Simulation summary

| Compound | Symmetry | Case | Functional | Calculated bandgap energy [eV] |
|---|---|---|---|---|
| AlBNP | P3m1 | (11-20) surface, 6.3 Å film | BEEF-vdW | 2.03 |